Computed values

Crystal	Space group	System	Functional	Remark	Result
WC-type ZrSe	P-6m2, no. 187	-	r2SCAN+rVV10	-	net moment 0.00 μB per atom
NP-LaPtSn	-	-	r2SCAN+rVV10	-	bulk modulus 104 GPa
L12 Cu3Ag	Pm-3m, no. 221	-	r²SCAN	-	bulk modulus 142 GPa
thorium nickel boride (ThNi3B)	Imma, no. 74	(011) face, NSP calculation	r2SCAN+rVV10	-	work function 3.38 eV
strontium europium rhodium oxide (Sr3EuRhO6)	R-3c, no. 167	-	r²SCAN	-	shear modulus 63 GPa; Young's modulus 159 GPa
Ag4TiIr3(SO4)8	P-1, no. 2	-	r2SCANh	the magnetic order is undecided	net moment 0.02 μB per atom
In(TeO3)F	P21/c, no. 14	(100) face	HSE06, as a correction to r2SCAN+rVV10	-	ionisation energy by HSE06 at the most stable face 7.35 eV; electron affinity by HSE06 2.50 eV
ordered GaSb0.5P0.5	I-42d, no. 122	(110) face	r2SCAN+rVV10	-	ionization potential 5.11 eV
barium lanthanum zinc sulfide (BaLa2ZnS5)	I4/mcm, no. 140	-	DD-RSH-CAM with spin-orbit coupling	-	calculated excess of the least direct gap over the band gap by DD-RSH-CAM 0.00 eV
strontium vanadium chloride (Sr2VCl6)	P321, no. 150	-	r²SCAN	the magnetic order is undecided	net moment 0.11 μB per atom
ScZr3CON2	P4/mmm, no. 123	-	r²SCAN	-	energy of formation -1.94 eV per atom
pyrochlore Mn2Sc2O7	-	-	r²SCAN	-	net moment 0.55 μB per atom